compound & symmetry & theory & remark & result \\
\hline
hexagonal LiMnBO3 & - & r2SCAN meta-GGA & - & ΔE_f -2.35 eV per atom \\
Cs5Cu4O9 & No. 44 & r2SCAN meta-GGA & the magnetic order is undecided & magnetic moment 0.06 μ_B/atom \\
Li2LaLuSn2 & No. 164 & r2SCAN meta-GGA & - & cell volume per atom 24.4 A^3/atom \\
SrTiN2 & No. 129 & DFT (PBE) & - & density 4.62 g/cm3; ΔE vs. competing phases -142 meV/atom; cohesive energy E_c 5.72 eV per atom \\
LaReO4(SO4) & No. 119 & r2SCAN meta-GGA & - & calculated minimum direct band gap 3.13 eV \\
FeAsO4 & No. 31 & r²SCAN+U & - & magnetic moment 0.00 μ_B/atom \\
Mn5Sb2F30 & No. 2 & r²SCAN+U & - & cell volume per atom 12.5 A^3/atom \\
ReMn2CuH6 & No. 225 & r²SCAN+rVV10 & - & ΔE_f 0.10 eV per atom \\
KSi & No. 218 & r2SCAN meta-GGA & - & ΔE_f -0.14 eV per atom \\
Ga5Al(BO3)6 & No. 2 & r2SCAN meta-GGA & - & electronic part of the relative permittivity at the r²SCAN level 3.38 \\
CsCuO2 & Cmcm & HSE06 hybrid DFT & - & calculated bandgap 3.07 eV \\
LiY2CuSn2 & No. 156 & r2SCAN meta-GGA & - & density 6.04 g/cm3; ΔE vs. competing phases 19 meV/atom; cohesive energy E_c 4.08 eV per atom; electronic density of states at the Fermi level N(E_F) 0.12 per eV per atom \\